First-principles data

[DFT-r2SCAN] YThMn4Ge4 (space group P4/mmm): elastic shear modulus = 59 GPa, Young's modulus = 145 GPa